Task: estimate the r2SCAN result for a (01-12) slab of Ba-Mg compound Ba2Mg17 [R-3m, No. 166] (top layer Ba, then Mg).
Answer: work function 3.1 eV

Q: What does r2SCAN give for the (001) surface of Sc5NiZn4 [P4/mmm] (ending in Zn over Sc, Zn, Sc, Zn, Sc and Zn)?
A: The work function is 4.2 eV.